First-principles data

According to ωB97M-V//ωB97X-D3(BJ), the gas-phase electron-impact dissociative ionization SiHCl + e⁻ → Cl⁺ + SiH + 2e⁻ (remark: not checked against measurements) has a 0 K thermochemical limit for the reaction of 17.50 eV.
At the B2GP-PLYP-D3(BJ)//ωB97X-D3(BJ) level, Br atom elimination from SnFBr upon gas-phase electron capture to leave the SnF⁻ anion (remark: not checked against measurements) shows a 0 K thermochemical limit for the reaction of 2.44 eV.
At the r2SCAN-D4//ωB97X-D3(BJ) level, the gas-phase dissociative ionization e⁻ + GeH3Et → GeH2Et + H⁺ + 2 e⁻ (remark: not checked against measurements) shows a 0 K thermochemical limit for the reaction of 17.08 eV.
At the r2SCAN-D4//ωB97X-D3(BJ) level, the gas-phase dissociative ionization e⁻ + MoCp(allyl) → MoCp⁺ + allyl + 2 e⁻ (remark: not checked against measurements; a ground state's spin is unsure) shows a 0 K thermochemical limit for the reaction of 9.36 eV.
According to PBE0-D3(BJ)//ωB97X-D3(BJ), the gas-phase dissociative electron attachment e⁻ + NEtMe → NEt + CH3⁻ (parent molecule: ethylmethylaminyl radical) (remark: not checked against measurements) has a 0 K thermochemical limit for the reaction of 3.18 eV.
At the PBE0-D3(BJ)//ωB97X-D3(BJ) level, the gas-phase dissociative electron attachment e⁻ + GeCl(OMe) → GeCl + OCH3⁻ (remark: not checked against measurements) shows a 0 K thermochemical limit for the reaction of 2.37 eV.
According to CCSD(T)//ωB97X-D3(BJ), dissociative electron attachment to gas-phase ZnF(OH) forming OH⁻ and ZnF (remark: not checked against measurements) has a 0 K thermochemical limit for the reaction of 2.49 eV.
At the B2GP-PLYP-D3(BJ)//ωB97X-D3(BJ) level, the reaction TiCl3(NCO)(g) + e⁻ → TiCl3⁺(g) + NCO(g) + 2e⁻ (remark: not checked against measurements) shows a 0 K thermochemical limit for the reaction of 13.06 eV.
At the CCSD(T)//ωB97X-D3(BJ) level, the gas-phase ion-pair formation e⁻ + ZnCl(NMe2) → Zn(NMe2)⁺ + Cl⁻ + e⁻ (remark: not checked against measurements) shows a 0 K thermochemical limit for the reaction of 8.52 eV.
According to r2SCAN-D4//ωB97X-D3(BJ), the gas-phase dissociative electron attachment e⁻ + Si(iPr)3 → Si(iPr)2⁻ + iPr (remark: not checked against measurements) has a 0 K thermochemical limit for the reaction of 1.45 eV.
According to ωB97M-V//ωB97X-D3(BJ), the gas-phase ion-pair formation e⁻ + HfF2(NH2) → HfF2⁺ + NH2⁻ + e⁻ (remark: not checked against measurements) has a 0 K thermochemical limit for the reaction of 11.42 eV.
According to CCSD(T)//ωB97X-D3(BJ), the gas-phase dissociative electron attachment e⁻ + SiF2(NHMe) → SiF2⁻ + NHMe (remark: not checked against measurements) has a 0 K thermochemical limit for the reaction of 2.02 eV.
At the PBE0-D3(BJ)//ωB97X-D3(BJ) level, the gas-phase dissociative ionization e⁻ + CuCp(PMe3) → CuCp + PMe3⁺ + 2 e⁻ (remark: not checked against measurements) shows a 0 K thermochemical limit for the reaction of 9.88 eV.
At the r2SCAN-D4//ωB97X-D3(BJ) level, the reaction InCl2Br(g) + e⁻ → InClBr⁺(g) + Cl(g) + 2e⁻ (remark: not checked against measurements) shows a 0 K thermochemical limit for the reaction of 11.66 eV.
At the r2SCAN-D4//ωB97X-D3(BJ) level, the reaction MnOBr2(g) + e⁻ → MnBr2⁺(g) + O(g) + 2e⁻ (remark: not checked against measurements) shows a 0 K thermochemical limit for the reaction of 13.37 eV.
According to PBE0-D3(BJ)//ωB97X-D3(BJ), dissociative electron attachment to gas-phase SnCl(NH2)3 forming NH2⁻ and SnCl(NH2)2 (remark: not checked against measurements) has a 0 K thermochemical limit for the reaction of 2.40 eV.
At the PBE0-D3(BJ)//ωB97X-D3(BJ) level, the gas-phase dissociative electron attachment e⁻ + Si(OtBu) → Si + OtBu⁻ (remark: not checked against measurements) shows a 0 K thermochemical limit for the reaction of 2.81 eV.
At the B2GP-PLYP-D3(BJ)//ωB97X-D3(BJ) level, the gas-phase dissociative ionization e⁻ + Hdmpd → CH3C(CH)CH3 + CH3CCH2⁺ + 2 e⁻ (parent molecule: 2,4-dimethyl-1,3-pentadiene) (remark: this method's mean absolute error is over its lab check's limit) shows a 0 K thermochemical limit for the reaction of 12.15 eV.
According to CCSD(T)//ωB97X-D3(BJ), the fragmentation of an isolated P(NH2)2 molecule into P(NH2)⁻ and NH2 upon electron attachment (remark: not checked against measurements) has a 0 K thermochemical limit for the reaction of 2.69 eV.
At the B2GP-PLYP-D3(BJ)//ωB97X-D3(BJ) level, the gas-phase dissociative ionization e⁻ + MnMe(CO) → Mn(CO)⁺ + CH3 + 2 e⁻ (remark: not checked against measurements; spin-contaminated; a structure keeps a stray imaginary mode) shows a 0 K thermochemical limit for the reaction of 8.53 eV.
At the ωB97M-V//ωB97X-D3(BJ) level, the EI fragmentation of gaseous Si(OH) to Si⁺ (Si(OH) + e⁻ → Si⁺ + OH + 2e⁻) (remark: not checked against measurements) shows a 0 K thermochemical limit for the reaction of 12.99 eV.
At the ωB97M-V//ωB97X-D3(BJ) level, the gas-phase dissociative electron attachment e⁻ + HfF4(NMe3) → HfF4⁻ + NMe3 (remark: not checked against measurements) shows a 0 K thermochemical limit for the reaction of 0.87 eV.
According to ωB97M-V//ωB97X-D3(BJ), F atom elimination from SeO2F2 upon gas-phase electron capture to leave the SeO2F⁻ anion (remark: not checked against measurements) has a 0 K thermochemical limit for the reaction of -1.06 eV.
According to CCSD(T)//ωB97X-D3(BJ), the gas-phase dissociative ionization e⁻ + ZnCl(NH2) → ZnCl⁺ + NH2 + 2 e⁻ (remark: not checked against measurements) has a 0 K thermochemical limit for the reaction of 12.50 eV.